Simulation summary

At the r2SCAN molecular dynamics level, one impact of a neutral 25 eV He atom on bare (100) face of W (incident along the normal, on a line that passes 1.87 Å from W at the top and 0.60 Å from W 1.5 Å below the top, slab at 0 K) (remark: one trajectory, not a mean) shows a depth of the lowest point of the He trajectory below the topmost target atom (negative above it) of 0.82 Å, a minimum over time of the distance from the projectile to the nearest W atom of 1.09 Å and a maximum W recoil energy in the slab of 1.01 eV. At the HSE06 on r2SCAN geometries level, a Ga atom (bonded to 5 O at 1.85 to 2.24 Å) in a-Ga2O3 (sample 4, generated by quenching, no defect introduced) (remark: such values missed their lab check; a learned potential made the glass) shows a ⁷¹Ga quadrupolar coupling constant C_Q of 14.7 MHz.